DFT results

Crystal	System	Method	Remark	Result
amorphous In-Ga oxide (In:Ga = 1:2)	O atom (neighbours Ga at 1.91 Å (which has 5 O), Ga at 2.00 Å (5 O), In at 2.10 Å (5 O)), defect-free, quenched sample 3, 1 eV broadening, energy scale calibrated to ZnO's measured peak	r²SCAN with a full core hole	such values missed their lab check; a learned potential made the glass	X-ray absorption peak energy E_p (O K edge, 5th of 5 peaks) 545.5 eV
low-density amorphous structure of InGaZnO4 at 5.53 grams per cubic centimetre	O atom (neighbours In at 2.04 Å (which has 4 O), In at 2.13 Å (5 O), In at 2.16 Å (6 O)), defect-free, quenched sample 7, 1 eV broadening, energy scale calibrated to ZnO's measured peak	LAK with a full core hole on r²SCAN geometries	such values missed their lab check; a learned potential made the glass	X-ray absorption peak energy E_p (O K edge, 5th of 6 peaks) 543.3 eV; X-ray absorption peak energy E_p (O K edge, 6th of 6 peaks) 546.3 eV
amorphous indium gallium zinc oxide with an atomic ratio of In:Ga:Zn = 1:4:1	O atom (neighbours Ga at 1.83 Å (which has 5 O), Ga at 1.85 Å (5 O), In at 2.35 Å (7 O)), defect-free, quenched sample 5, 1 eV broadening, energy scale calibrated to ZnO's measured peak	r²SCAN with half a core hole	such values missed their lab check; a learned potential made the glass	X-ray absorption peak energy E_p (O K edge, 5th of 5 peaks) 546.6 eV